{"compound": "monoclinic CoNiSi2", "space_group": "P2_1/m", "system": "1 + 1 superlattice", "method": "r2SCAN", "mean distance from Ni to its 10 nearest neighbours [Å]": 2.486, "mean distance from Co to its 10 nearest neighbours [Å]": 2.456}